Computed values

step MoCl4* + B* → MoCl3* + BCl* on Mo(110) with a preadsorbed B coverage of 23.2 nm⁻², 1.12 nm² cell / rev-vdW-DF2 (remark: the barrier may be too high, as the path starts above the reactants' lowest state) / Mo-Cl distance in the transition state (breaking bond) 2.69 Å / Cl-B distance in the transition state (forming bond) 2.25 Å / magnitude of the transition state's imaginary frequency (rigid slab) 126 cm-1 / net Bader charge on the adsorbate in the transition state -0.32 e / zero-point correction to the forward barrier -0.05 eV
surface reaction MoCl(ads) → Mo(ads) + Cl(ads) on Si-terminated t-MoSi2(112), t = tetragonal / rev-vdW-DF2 / Mo-Cl distance in the transition state (breaking bond) 2.97 Å / magnitude of the transition state's imaginary frequency (rigid slab) 97 cm-1 / net Bader charge on the adsorbate in the transition state -0.40 e / zero-point correction to the forward barrier -0.01 eV
surface step MoCl5* + Si* ⟶ MoCl4* + SiCl* on Mo3Si(110) terminated by Si / rev-vdW-DF2 (remark: a lower path, on which other bonds change too, may exist) / Mo-Cl distance in the transition state (breaking bond) 3.26 Å / Cl-Si distance in the transition state (forming bond) 2.29 Å / magnitude of the transition state's imaginary frequency (rigid slab) 117 cm-1 / net Bader charge on the adsorbate in the transition state -1.26 e / zero-point correction to the forward barrier -0.02 eV